Computed values

PET-OMat-S (machine-learned potential) predicts that Pb3 S3 Se2 Zn2 [R-3m] has a lowest zone-centre optic mode frequency (negative when imaginary) of -58.45 1/cm.